Calculated properties

Crystal  Symmetry  Theory  Result
MnP-type iridium monosilicide (010) surface  No. 62  DFT-r2SCAN  E_surf 2.04 J/m^2
ordered Rb₀.₅Li₀.₅NO₃  No. 4  DFT-r2SCAN  magnetic moment 0.00 μB/atom